DFT results

## Ba(H3SiO4)(H2O)8⁺ (aq), capped square antiprismatic, singlet, ligand bound by 1 OH, protonated at O ×2 and coordinated O; ligand, in any protonation state: silicate
B3LYP-D4/C-PCM with no outer waters results
O-H bond length of the most positive H: 0.970 Å
zero-point energy: 614.7 kJ/mol
coordination number of Ba: 9

## Y(C2H6O7P2)(H2O)7⁺ (aq), capped square antiprismatic, singlet, ligand bound by 2 phosphoryl O, protonated at alcohol O and phosphoryl O ×2; ligand, in any protonation state: 1-hydroxyethane-1,1-diphosphonate
B3LYP-D4/C-PCM with no outer waters results
O-H bond length of the most positive H: 0.973 Å
zero-point energy: 733.6 kJ/mol
coordination number of Y: 9

## aqueous-phase [Pt(NH3)2(OH)4], octahedral, S = 0
B3LYP-D4/C-PCM with no outer waters results
O-H bond length of the most positive H: 0.970 Å
zero-point energy: 346.3 kJ/mol
coordination number of Pt: 6

## [Hf(HPO4)(H2PO4)(OH)3(H2O)]2− in water, distorted octahedral, singlet, ligand bound by 2 phosphoryl O, protonated at phosphoryl O ×3; ligand, in any protonation state: phosphate
B3LYP-D4/C-PCM with no outer waters results
O-H bond length of the most positive H: 0.971 Å
zero-point energy: 334.3 kJ/mol
coordination number of Hf: 6